Relaxed structures from a DFT study of an O vacancy near the interface of amorphous ZrO2 on amorphous SiO2

They can include metastable forms and reference structures, such as a clean host or a free molecule. Learned potentials proposed many of the starting structures, and made any amorphous part.

A periodic cell (O299Si70Zr80, charge +1, net moment 1 μB), relaxed in HSE06:
449
Lattice="11 11 0 -11 11 0 0 0 24.5741" pbc="T T T"
Zr -2.953 7.373 0.136
O -3.927 14.674 0.148
O 7.047 14.672 0.117
Zr -2.956 18.378 0.118
Si -2.947 13.369 0.211
Si 8.023 13.362 0.207
Zr -7.704 10.769 0.272
Zr 3.274 10.76 0.262
O 0.771 8.672 0.466
O 0.743 19.713 0.513
O 1.221 3.286 0.569
O 1.211 14.315 0.604
Zr 4.33 7.603 0.905
O -3.892 12.235 0.947
O 7.061 12.229 0.925
Zr -6.659 7.598 0.959
O -1.669 2.8 1.095
O -1.642 13.814 1.101
Zr -0.386 4.661 1.159
O 6.239 8.042 1.244
Zr -0.377 15.703 1.169
O -4.745 8.029 1.276
Zr -0.204 10.273 1.274
O -9.393 11.276 1.326
O 1.561 11.271 1.341
Zr -0.196 21.344 1.327
O -2.267 5.795 1.412
O -2.26 16.816 1.433
O -1.977 19.699 1.445
O -1.966 8.711 1.453
Zr -3.687 10.107 1.539
Zr 7.293 10.086 1.518
O 3.406 9.266 1.907
O -7.022 11.893 1.917
O 3.957 11.861 1.905
O -7.589 9.27 1.964
O 9.066 11.143 2.038
O -1.869 11.157 2.06
Zr -8.768 13.137 2.12
Zr 2.244 13.146 2.126
O 0.616 5.908 2.353
O 0.609 16.956 2.372
O 3.449 6.686 2.495
O 4.179 14.33 2.488
O -6.814 14.371 2.546
O 3.427 17.7 2.534
Zr 5.676 12.935 2.697
Zr -5.316 12.967 2.728
O 5.855 10.808 2.938
O 0.227 1.553 3.016
O 0.236 9.08 2.987
O -5.127 10.831 2.964
O -3.576 13.997 3.003
O 7.396 13.975 2.971
O 0.22 20.126 3.014
Zr -3.161 4.954 3.083
O 0.281 12.703 3.083
Zr -3.114 15.975 3.116
Zr -1.701 1.91 3.161
O -1.201 4.162 3.244
Zr -1.675 12.934 3.163
Zr 1.682 7.628 3.292
O -1.16 15.186 3.26
Zr 1.698 18.693 3.33
O -3.389 9.219 3.389
O 7.589 9.184 3.375
O 1.624 3.561 3.466
Zr -1.619 8.297 3.519
Zr 3.699 10.467 3.543
O 1.785 14.671 3.487
Zr -1.623 19.303 3.513
O -5.109 5.452 3.575
Zr -7.266 10.489 3.568
O -5.04 16.488 3.6
Zr 3.972 5.051 3.718
Zr 3.857 15.979 3.674
O -8.415 12.066 4
O 2.596 12.075 4.007
O -2.727 6.645 4.188
O -2.683 17.649 4.252
Zr 0.357 5.026 4.396
O 8.255 11.605 4.45
Zr 0.375 16.087 4.419
O 2.752 8.783 4.528
O -2.718 11.636 4.458
O -0.074 7.12 4.556
O -8.251 8.83 4.586
O -0.053 18.176 4.588
O 2.216 6.007 4.663
O -5.59 12.723 4.676
O 5.406 12.718 4.656
O 2.212 17.052 4.699
Zr -4.276 10.19 4.92
Zr 6.706 10.167 4.897
Zr 1.151 2.05 5.07
Zr 1.171 13.091 5.081
O 4.71 10.193 5.223
O -0.993 2.393 5.251
O -6.274 10.225 5.267
O -0.978 13.435 5.299
O 3.88 3.893 5.402
O -3.442 4.42 5.388
O 3.909 14.955 5.428
O -3.395 15.432 5.441
Zr -4.445 6.295 5.514
O 6.202 8.236 5.502
O -4.801 8.26 5.496
O -1.681 9.014 5.457
O -1.701 20.049 5.452
Zr -4.385 17.292 5.601
O 4.561 6.294 5.673
O -10.684 11.209 5.717
O 0.325 11.247 5.719
O 4.536 17.353 5.739
O 1.267 3.933 5.898
O 1.276 14.976 5.926
O -0.869 5.302 6.095
O -0.825 16.366 6.135
Zr 4.171 8.392 6.212
Zr 9.259 11.383 6.187
Zr -1.732 11.47 6.204
Zr -6.813 8.424 6.272
Zr -1.136 7.3 6.432
Zr -6.52 13.201 6.396
Zr 4.498 13.227 6.365
Zr -1.119 18.361 6.471
Zr -2.059 3.675 6.568
Zr -2.002 14.731 6.63
Zr 2.775 5.19 6.689
O -8.551 12.659 6.716
O 2.476 12.714 6.708
Zr 2.79 16.237 6.731
O -3.611 10.698 6.785
O 7.356 10.65 6.776
O -3.044 6.673 7.083
O 2.891 9.786 7.247
Zr -10.007 10.13 7.221
Zr 0.95 10.095 7.197
O -2.986 17.7 7.163
O 0.508 8.075 7.3
O -8.071 9.818 7.332
O 8.412 12.846 7.256
O -2.575 12.909 7.305
O 0.517 19.116 7.397
O 3.168 7.05 7.57
O -6.045 11.584 7.614
O 4.916 11.591 7.559
O 3.13 18.084 7.624
O -5.038 13.88 7.668
O 5.972 13.873 7.661
O -1.035 10.434 7.871
O 9.957 10.356 7.868
O 3.447 3.715 8.036
O -5.876 8.736 8.037
O 5.089 8.772 7.973
O 1.245 5.519 8.113
O 3.45 14.745 8.061
O 0.073 2.974 8.179
O 0.089 13.993 8.238
Zr 6.799 11.947 8.302
Zr -4.17 11.969 8.347
O 1.266 16.529 8.261
O -2.186 4.257 8.506
O -5.356 5.737 8.487
O 5.715 5.747 8.465
Zr 1.863 2.252 8.645
Zr 1.903 13.265 8.644
O -2.129 15.329 8.572
O -9.884 11.323 8.83
O 1.227 11.312 8.786
Zr -3.282 6.012 9.046
Zr 1.705 7.349 9.039
Zr 3.941 10.45 8.972
Zr -6.967 10.435 9.053
Zr 1.714 18.369 9.146
Zr -3.265 17.037 9.175
Zr -0.199 4.628 9.301
O -1.289 6.538 9.276
Zr -5.825 14.897 9.316
Zr 5.178 14.88 9.334
O -1.214 17.614 9.335
Zr 4.826 7.445 9.428
Zr -0.174 15.608 9.387
Zr -6.161 7.415 9.496
O -7.855 8.698 9.732
O 3.136 8.697 9.68
O -4.911 10.451 9.704
O 6.001 10.483 9.668
O 8.442 11.994 9.735
O -7.543 12.389 9.651
O 3.491 12.425 9.662
O 0.403 8.861 9.832
O -2.524 12.045 9.788
O 6.867 7.682 9.866
Zr -0.752 10.702 9.855
Zr 10.19 10.71 9.854
O -4.103 7.593 9.954
O 0.4 19.837 10.041
O 3.378 6.141 10.118
O -4.973 13.162 10.173
O 6.047 13.164 10.175
O 3.34 17.168 10.199
O -4.036 4.529 10.288
O -4.06 15.515 10.309
O 1.396 3.552 10.429
O 1.428 14.575 10.479
O 0.862 6.17 10.627
Zr -2.977 13.805 10.745
Zr 8.043 13.818 10.673
O 9.009 9.238 10.793
O -1.95 9.297 10.805
O 0.846 17.26 10.896
O -1.165 3.75 10.976
Zr -0.694 7.593 11.05
O -1.146 14.684 11.046
Zr -3.96 9.372 11.113
Zr 6.982 9.428 11.051
O -0.014 11.954 11.146
O -6.974 14.766 11.082
O 4.072 14.775 11.12
Zr -0.765 18.563 11.057
O -0.146 0.981 11.155
O 5.064 8.393 11.416
O -5.937 8.391 11.451
O -7.1 10.679 11.473
O 3.9 10.684 11.519
Zr 2.523 5.111 11.601
Zr 4.244 12.737 11.597
Zr -6.818 12.756 11.582
Zr 2.575 16.086 11.695
O -2.418 17.388 11.68
Zr 0.226 2.67 12.033
O -2.167 6.632 12.066
Zr 0.297 13.624 12.055
O 7.313 10.868 12.314
Si -6.878 9.356 12.367
Si 4.176 9.359 12.389
O -3.785 10.847 12.376
O -8.648 12.967 12.509
O 2.444 13.007 12.577
O -3.077 13.345 12.618
O 8.017 13.357 12.556
O 0.33 7.772 12.708
O 7.278 8.14 13.074
O -8.22 8.723 13.053
O -5.556 12.664 13.074
O 5.543 12.666 13.058
O 0.945 4.38 13.174
O 3.458 5.905 13.183
O -3.84 8.2 13.181
O 2.925 8.718 13.189
Si -4.024 12.178 13.245
Si 7.081 12.192 13.196
O 1.006 15.379 13.201
Si -2.689 17.877 13.173
O 3.459 16.91 13.285
Si -2.694 7.058 13.507
O -1.219 18.59 13.51
O 5.241 9.704 13.601
O -5.934 9.711 13.668
O 0.266 1.898 13.891
O 0.348 12.898 13.926
Si -9.201 12.458 13.98
Si 1.887 12.467 14.038
O -9.069 10.883 14.105
O 2.028 10.895 14.134
Si 0.014 7.61 14.269
Si 6.221 8.619 14.27
O -3.341 5.871 14.384
O -1.59 7.817 14.425
Si -4.904 8.679 14.36
Si -8.856 9.347 14.425
O -1.339 15.074 14.45
O -3.118 16.893 14.361
O -1.4 4.183 14.497
Si 4.33 6.031 14.524
O 5.426 7.254 14.543
Si 2.277 9.378 14.534
Si 0.192 4.603 14.633
Si 0.238 15.53 14.643
O -5.687 7.322 14.709
O 7.508 11.896 14.72
O -5.948 15.587 14.735
Si 4.292 17.044 14.655
O -3.62 11.92 14.781
O 0.711 19.705 14.765
O 0.38 6.181 14.892
O 5.038 15.617 14.873
Si -0.357 18.542 14.944
O 0.902 8.715 15.029
O 0.35 17.12 14.95
O -8.269 13.173 15.061
O 2.782 13.162 15.16
Si -2.571 15.673 15.323
Si -2.638 4.788 15.37
O 7.146 9.335 15.393
O -3.987 9.407 15.482
O -7.9 9.201 15.709
O 3.309 9.318 15.773
O -3.806 14.756 15.822
O 3.546 6.312 15.927
Si 7.663 10.827 15.894
Si -3.342 10.856 15.942
O -3.804 3.825 15.991
O 0.683 3.901 16.004
O 0.734 14.868 16.014
O 3.437 17.267 16.034
Si -5.418 14.862 16.088
Si 5.581 14.908 16.229
O -1.298 18.695 16.259
O -1.78 10.95 16.394
O -6.098 13.42 16.405
O 9.176 10.9 16.481
Si -7.653 12.977 16.537
O 4.916 13.459 16.537
O -1.906 5.499 16.617
Si 3.367 13.005 16.654
O -1.869 16.226 16.671
O 0.257 1.465 17.016
O -7.971 11.48 17.023
Si -7.686 9.91 17.147
O 6.73 11.251 17.129
O 0.28 12.477 17.074
O 3.093 11.515 17.182
Si 0.869 2.962 17.299
Si 3.323 9.933 17.263
O -4.086 11.274 17.304
Si 4.312 6.197 17.358
Si 0.862 13.981 17.352
O -5.886 15.777 17.354
O 2.473 2.898 17.544
O 5.05 15.807 17.489
Si 4.157 17.168 17.489
Si -1.697 17.627 17.455
O 5.497 7.277 17.581
O -6.178 9.856 17.619
Si -1.05 11.727 17.63
O 2.461 13.929 17.634
Si 9.98 11.69 17.653
O -5.758 7.326 17.786
O 4.751 9.764 17.924
Si -2.07 5.759 18.19
O -8.555 9.085 18.223
O 2.355 9.069 18.223
Si 6.132 10.402 18.344
O -3.062 17.821 18.26
O -3.39 6.583 18.439
Si -4.872 10.362 18.355
O 9.119 12.837 18.437
O -1.927 12.905 18.36
O 3.22 6.497 18.506
O 0.076 14.561 18.648
O 3.033 17.455 18.623
O -0.562 17.628 18.591
O 0.151 3.47 18.666
O -0.804 6.595 18.712
Si 6.602 7.566 18.722
O 7.038 9.123 18.728
O -4.074 9.033 18.81
O 10.394 10.628 18.805
O -0.701 10.659 18.795
Si -4.584 7.504 18.877
O -2.277 4.374 18.981
Si 2.66 7.84 19.247
Si -1.44 14.236 19.195
Si -1.323 3.123 19.268
Si 2.644 18.892 19.307
O 5.988 11.345 19.623
O -5.113 11.24 19.677
O 1.288 7.482 19.951
Si -0.282 7.242 20.086
Si -0.268 18.269 20.051
O 1.263 18.714 20.06
O 6.054 7.108 20.186
Si -1.134 10.249 20.298
Si 9.89 10.218 20.293
O -1.144 19.603 20.35
O -5.039 7.078 20.374
O 3.735 8.304 20.381
O -7.266 8.364 20.421
O -1.022 8.646 20.423
O -2.642 10.733 20.619
O 8.416 10.785 20.609
O -1.44 13.96 20.827
O -1.352 2.876 20.882
Si -4.055 11.471 20.87
Si 7.003 11.515 20.854
O -3.859 13.053 21.035
O 7.184 13.094 21.046
Si 4.85 7.484 21.231
O -0.512 17.195 21.246
O -0.55 6.188 21.296
Si -6.241 7.524 21.361
O -0.144 10.985 21.354
O -0.102 21.876 21.38
O 4.096 6.179 21.83
Si -2.711 13.858 21.832
Si -2.653 2.855 21.856
O 3.938 17.262 21.948
O -3.205 4.319 22.247
O -4.73 10.91 22.215
O 6.299 10.906 22.159
O -3.281 15.312 22.233
O 5.481 8.417 22.422
O -5.592 8.445 22.544
O 1.045 7.519 22.748
O 1.003 1.865 22.803
Si -0.326 6.599 22.848
Si -10.569 11.333 22.827
Si 0.402 11.361 22.817
O 0.975 12.893 22.839
Si -0.335 17.591 22.819
O 1.026 18.523 22.803
O 5.196 15.211 22.935
O 2.593 4.102 22.963
O 2.595 15.111 23.019
O -5.823 15.151 23.015
Si 3.882 5.124 23.063
O 1.691 10.296 23.125
Si 3.875 16.135 23.125
Si 6.119 9.706 23.189
O -9.278 10.282 23.157
Si -4.883 9.72 23.259
O -2.449 13.081 23.251
O 8.557 13.058 23.267
O -1.604 18.44 23.296
Si -4.314 4.611 23.4
O -1.564 7.474 23.353
Si -4.336 15.595 23.436
Si 1.975 2.803 23.725
Si 1.597 8.685 23.68
Si 1.584 19.683 23.74
O -4.23 6.143 23.82
Si 1.952 13.819 23.762
O -0.186 5.378 23.909
O -0.204 16.375 23.892
O -4.258 17.127 23.856
O 3.172 8.642 24.047
O -3.498 9.37 24.027
O 7.488 9.363 23.999
O -0.591 11.028 24.018
O 10.441 11.046 24.041
O -7.84 8.62 24.116
O -7.909 12.793 24.333
O 3.862 5.974 24.43
O 5.204 10.25 24.426
O 3.059 12.803 24.373
O -5.756 10.26 24.528
O 3.922 16.923 24.529

A periodic cell (O299Si70Zr80), relaxed in HSE06:
449
Lattice="11 11 0 -11 11 0 0 0 24.5741" pbc="T T T"
O 7.034 14.697 0.047
Zr -2.973 7.378 0.107
O -3.955 14.699 0.067
Si -2.964 13.405 0.152
Si 7.978 13.373 0.175
Zr -2.973 18.37 0.156
Zr -7.709 10.787 0.264
Zr 3.28 10.803 0.262
O 0.724 8.748 0.48
O 0.742 19.746 0.526
O 1.175 3.291 0.578
O 1.216 14.305 0.599
Zr -6.682 7.614 0.945
Zr 4.312 7.628 0.931
O -3.907 12.263 0.877
O 7.023 12.27 0.946
O -1.712 2.816 1.061
O -1.678 13.831 1.081
Zr -0.412 4.68 1.153
O -4.765 8.002 1.208
Zr -0.39 15.67 1.191
O 6.221 8.028 1.262
Zr -0.213 10.37 1.316
O -9.393 11.287 1.306
O 1.591 11.304 1.299
Zr -0.212 21.386 1.348
O -1.985 8.75 1.399
O -1.991 19.736 1.431
O -2.295 5.875 1.494
Zr -3.722 10.126 1.487
Zr 7.249 10.104 1.519
O -2.282 16.867 1.53
O -7.585 9.298 1.944
O 3.373 9.283 1.947
O -7.029 11.913 1.91
O 3.958 11.903 1.919
O -1.952 11.158 2.039
O 9.021 11.155 2.022
Zr -8.786 13.137 2.109
Zr 2.22 13.144 2.136
O 0.635 5.896 2.315
O 0.643 16.905 2.349
O 3.451 6.722 2.529
O 3.436 17.716 2.533
O -6.83 14.4 2.556
O 4.17 14.383 2.567
Zr -5.34 12.989 2.744
Zr 5.655 12.972 2.761
O 0.177 1.512 2.966
O 0.206 9.127 2.977
O -5.138 10.84 2.952
O 5.827 10.813 2.976
O 0.203 12.556 3.007
O -3.61 14.032 3.004
O 7.372 14.038 3.001
O 0.199 20.134 3.003
Zr -1.744 1.918 3.131
Zr -1.727 12.922 3.148
O -1.194 4.16 3.227
Zr -3.127 5.007 3.192
Zr -3.111 16.004 3.23
Zr 1.671 7.676 3.293
O -3.467 9.145 3.312
O 7.532 9.15 3.347
O -1.178 15.159 3.265
Zr 1.663 18.681 3.31
Zr -1.66 8.299 3.429
O 1.579 3.524 3.465
O 1.619 14.553 3.487
Zr -1.663 19.298 3.456
Zr -7.266 10.496 3.554
Zr 3.712 10.477 3.562
Zr 3.98 5.084 3.735
O -5.05 5.506 3.67
Zr 3.963 16.071 3.741
O -5.035 16.503 3.695
O -8.459 12.04 3.97
O 2.549 12.04 3.992
O -2.668 6.667 4.343
Zr 0.373 5.027 4.367
O -2.785 11.619 4.421
O 8.197 11.617 4.418
Zr 0.385 16.036 4.4
O -2.659 17.67 4.374
O -0.076 7.143 4.461
O -0.07 18.148 4.489
O -8.258 8.811 4.559
O 2.728 8.796 4.565
O 2.196 6.008 4.654
O -5.666 12.727 4.667
O 5.358 12.712 4.698
O 2.203 17.02 4.683
Zr -4.28 10.115 4.891
Zr 6.694 10.12 4.911
Zr 1.13 2.03 5.056
Zr 1.138 13.032 5.079
O -1.005 2.372 5.231
O -1.747 9.092 5.343
O -6.277 10.186 5.254
O 4.697 10.181 5.271
O -0.997 13.374 5.261
O 3.868 3.896 5.4
O 3.883 14.896 5.416
O -1.737 20.096 5.366
O -3.386 4.428 5.48
O -4.816 8.193 5.525
O 6.173 8.19 5.545
O -3.373 15.43 5.503
Zr -4.441 6.239 5.721
O 4.491 6.304 5.667
O -10.714 11.197 5.699
O 0.294 11.196 5.725
O 4.506 17.305 5.67
Zr -4.451 17.236 5.755
O 1.253 3.916 5.884
O 1.265 14.917 5.906
O -0.834 5.33 6.058
Zr 9.216 11.395 6.146
O -0.824 16.335 6.096
Zr -6.839 8.391 6.233
Zr 4.147 8.388 6.245
Zr -1.781 11.399 6.158
Zr -1.166 7.335 6.289
Zr -1.161 18.342 6.315
Zr -6.541 13.207 6.424
Zr 4.47 13.205 6.441
Zr -1.956 3.666 6.621
Zr -1.945 14.668 6.648
Zr 2.755 5.169 6.678
O -8.574 12.64 6.698
O 2.437 12.647 6.718
Zr 2.774 16.172 6.697
O -3.677 10.683 6.753
O 7.319 10.68 6.765
O -2.936 6.764 7.136
O 0.466 8.076 7.216
Zr -10.097 10.127 7.227
O -2.934 17.77 7.151
O 0.481 19.084 7.228
Zr 0.886 10.118 7.26
O -2.602 12.864 7.261
O 8.405 12.859 7.256
O -8.167 9.711 7.415
O 2.818 9.707 7.436
O 3.17 7.02 7.566
O -6.097 11.559 7.627
O 4.899 11.558 7.649
O 3.182 18.027 7.567
O -5.073 13.881 7.679
O 5.939 13.873 7.705
O -1.13 10.364 7.84
O 9.882 10.354 7.824
O 3.436 3.684 8.024
O -5.887 8.738 7.994
O 5.102 8.737 8.004
O 3.451 14.685 8.045
O 1.249 5.525 8.116
O 1.267 16.526 8.13
O 0.073 3.026 8.155
O -5.167 5.752 8.247
O 0.078 14.035 8.174
O -5.163 16.759 8.216
Zr -4.215 11.981 8.329
Zr 6.791 11.974 8.338
O -2.141 4.282 8.535
Zr 1.86 2.238 8.63
Zr 1.871 13.243 8.648
O -2.155 15.255 8.582
O -9.996 11.394 8.774
O 0.994 11.411 8.794
Zr 1.671 7.418 8.905
Zr 1.678 18.424 8.91
Zr -3.187 6.027 9.065
Zr -6.97 10.348 9.063
Zr 4.025 10.346 9.082
Zr -3.19 17.032 9.069
Zr -0.151 4.627 9.355
O -1.189 6.503 9.4
Zr -6.079 7.362 9.443
Zr 4.91 7.358 9.449
Zr -5.866 14.994 9.356
Zr 5.143 14.993 9.379
Zr -0.139 15.631 9.374
O -1.188 17.5 9.389
O -7.607 12.291 9.64
O 0.431 8.922 9.739
O -4.906 10.444 9.706
O 6.086 10.438 9.724
O 3.386 12.288 9.672
O -7.797 8.504 9.761
O 3.195 8.497 9.767
Zr 10.162 10.742 9.818
Zr -0.841 10.783 9.835
O -2.55 12.098 9.754
O 8.436 12.078 9.762
O 0.429 19.912 9.763
O -4.046 7.604 9.918
O 6.945 7.594 9.929
O 3.804 5.781 10.066
O 3.809 16.789 10.077
O -4.996 13.207 10.152
O 5.996 13.196 10.185
O -4.064 4.588 10.304
O -4.093 15.609 10.301
O 1.413 3.548 10.428
O 1.428 14.55 10.45
O 1.097 6.262 10.615
O 1.095 17.259 10.615
Zr 7.988 13.842 10.749
Zr -2.993 13.885 10.704
O -1.911 9.281 10.794
O 9.077 9.252 10.789
O -1.161 3.695 11.005
O -1.137 14.709 11.027
Zr -0.57 7.657 11.06
Zr -3.925 9.366 11.114
Zr 7.067 9.353 11.124
Zr -0.576 18.635 11.069
O -0.116 0.932 11.165
O -0.111 11.949 11.208
O -6.981 14.639 11.152
O 4.03 14.642 11.175
O -5.86 8.326 11.431
O 5.121 8.317 11.43
O -7.095 10.572 11.418
O 3.896 10.57 11.446
Zr -6.796 12.662 11.549
Zr 2.621 5.066 11.602
Zr 4.211 12.66 11.579
Zr 2.632 16.081 11.606
Zr 0.262 2.616 12.032
O -2.037 6.645 12.053
Zr 0.285 13.635 12.068
O -2.015 17.576 12.067
O -3.652 10.874 12.321
Si -6.797 9.291 12.352
Si 4.198 9.28 12.367
O 7.375 10.836 12.356
O -8.624 12.878 12.498
O 2.405 12.906 12.57
O -3.087 13.399 12.576
O 7.922 13.356 12.622
O 0.392 7.804 12.753
O 0.394 18.78 12.752
O -5.527 12.584 13.033
O 7.269 8.135 13.118
O 5.487 12.544 13.059
O 1.018 4.316 13.164
O 3.484 5.868 13.211
O -3.72 8.213 13.16
O -8.053 8.671 13.156
O 2.957 8.666 13.197
Si 7.038 12.134 13.246
Si -3.972 12.183 13.199
O 0.995 15.372 13.178
O 3.514 16.901 13.19
Si -2.598 7.05 13.486
Si -2.595 17.997 13.488
O -5.778 9.731 13.571
O 5.245 9.698 13.569
O 0.295 1.847 13.889
O 1.816 10.783 14.031
Si -9.172 12.393 13.975
Si 1.831 12.369 14.022
O 0.329 12.924 13.95
O -9.019 10.825 14.117
O -3.277 5.848 14.315
Si 0.08 7.555 14.307
Si 6.195 8.615 14.286
Si -4.812 8.682 14.319
Si 0.063 18.574 14.307
O -3.265 16.816 14.359
O -1.539 18.777 14.446
O -1.347 4.148 14.465
O -1.52 7.768 14.466
Si -8.688 9.325 14.511
Si 2.277 9.344 14.519
Si 0.25 4.533 14.616
Si 4.34 6.009 14.569
O -5.61 7.319 14.606
O 5.378 7.27 14.573
O -1.34 15.136 14.602
Si 4.356 17.05 14.555
O -3.581 11.924 14.743
Si 0.257 15.559 14.65
O 7.417 11.854 14.794
O -5.943 15.566 14.79
O 5.098 15.619 14.773
O 0.445 6.106 14.872
O 0.407 17.138 14.92
O 0.995 8.591 15.124
O -8.262 13.123 15.066
O 0.971 19.649 15.082
O 2.809 12.902 15.167
Si -2.584 4.776 15.319
O 7.099 9.305 15.432
Si -2.627 15.743 15.4
O -3.932 9.41 15.469
O -7.61 9.279 15.71
O 3.351 9.442 15.714
O -3.75 3.809 15.916
Si 7.692 10.758 15.93
Si -3.326 10.881 15.926
O -3.81 14.749 15.933
O 3.512 17.285 15.937
O 0.693 3.837 16.005
O 3.564 6.294 15.983
O 0.826 14.879 15.999
Si -5.431 14.8 16.128
Si 5.637 14.906 16.128
O 9.245 10.858 16.409
O -1.776 11.016 16.41
O -6.077 13.329 16.374
O 5.007 13.442 16.406
Si -7.639 12.935 16.54
O -1.897 5.509 16.581
Si 3.494 12.923 16.624
O -2.051 16.47 16.72
O 0.305 1.397 17.032
O 0.361 12.466 17.048
O -7.96 11.459 17.077
Si -7.638 9.899 17.197
Si 0.893 2.904 17.303
Si 3.467 9.894 17.252
O 6.897 11.058 17.298
O -4.124 11.271 17.268
O 3.393 11.489 17.334
Si 0.995 13.958 17.31
Si 4.308 6.098 17.419
O -6.029 15.612 17.413
O 5.106 15.801 17.387
Si 4.232 17.176 17.391
O 2.497 2.873 17.543
Si 10.004 11.626 17.626
Si -1.019 11.814 17.613
O 2.592 13.888 17.56
O 5.626 7.001 17.665
O -5.672 7.329 17.682
O 4.899 9.473 17.804
O -6.208 9.842 17.857
O -8.604 9.021 18.142
Si -2.059 5.731 18.162
O 2.423 9.092 18.186
O -1.855 13.069 18.271
Si -1.962 16.477 18.336
Si 6.261 10.059 18.378
Si -4.825 10.371 18.388
O 9.13 12.787 18.376
O -3.37 6.55 18.47
O 3.119 17.433 18.537
O 3.251 6.528 18.563
O 0.163 3.41 18.666
O -0.801 6.568 18.698
O 7.168 8.755 18.743
O 0.282 14.506 18.662
O -0.779 17.514 18.732
Si -4.552 7.519 18.83
O -3.994 9.037 18.775
O 10.361 10.572 18.806
O -0.724 10.771 18.814
O -2.262 4.326 18.916
Si 6.588 7.243 18.936
O -3.302 17.096 18.971
Si -1.294 14.371 19.11
Si -1.329 3.065 19.226
Si 2.654 7.884 19.249
Si 2.628 18.833 19.226
O 5.983 10.941 19.691
O -5.04 11.266 19.696
O 1.257 7.532 19.899
O 1.257 18.546 19.958
Si -0.303 7.265 20.057
Si -0.288 18.2 20.098
O -5.078 7.124 20.312
Si 9.908 10.182 20.314
Si -1.127 10.287 20.301
O 5.859 7.09 20.367
O -7.333 8.36 20.367
O 3.63 8.4 20.449
O -1.039 8.679 20.36
O -1.059 19.58 20.444
O 8.415 10.675 20.661
O -2.621 10.764 20.677
O -1.462 14.115 20.727
O -1.407 2.804 20.835
Si 6.982 11.373 20.866
Si -4.021 11.524 20.903
O 7.143 12.968 20.938
O -3.828 13.109 21.006
O -0.552 6.236 21.29
Si -6.278 7.562 21.304
O -0.51 17.157 21.326
Si 4.676 7.554 21.352
O 10.901 10.912 21.37
O -0.127 10.99 21.367
Si -2.731 2.768 21.781
Si -2.693 13.955 21.774
O 3.869 6.286 21.941
O 3.928 17.298 21.923
O -3.287 4.241 22.122
O 6.286 10.916 22.24
O -4.725 10.994 22.246
O -3.313 15.388 22.172
O -5.627 8.518 22.462
O 5.358 8.463 22.53
O 0.979 1.886 22.806
Si -0.344 6.65 22.844
O 1.032 7.563 22.773
Si -10.585 11.351 22.828
Si 0.403 11.396 22.828
O 0.978 12.927 22.82
O 1.014 18.545 22.816
O -5.866 15.241 22.946
O 5.164 15.23 22.89
Si -0.341 17.605 22.875
O 2.542 4.13 23.004
O 2.573 15.15 23.011
Si 3.811 5.164 23.118
O 1.691 10.334 23.135
Si 3.859 16.167 23.094
Si -4.902 9.751 23.228
O -9.29 10.306 23.154
O 8.472 13.02 23.223
O -2.405 13.179 23.193
Si -4.327 4.606 23.314
O -1.579 7.535 23.328
Si 6.093 9.712 23.26
O -1.609 18.453 23.344
Si -4.369 15.647 23.38
Si 1.937 2.817 23.741
O -4.175 6.141 23.702
Si 1.567 8.735 23.71
Si 1.963 13.838 23.749
Si 1.57 19.713 23.747
O -4.277 17.167 23.836
O -0.241 5.423 23.908
O -0.218 16.39 23.945
O 7.475 9.348 24.02
O -3.523 9.37 23.986
O -0.59 11.098 24.037
O 10.428 11.062 24.044
O -7.849 8.645 24.101
O 3.142 8.678 24.088
O -7.932 12.822 24.343
O 3.09 12.821 24.321
O 3.848 5.958 24.517
O -5.76 10.268 24.52
O 5.235 10.255 24.542
O 3.928 16.948 24.5
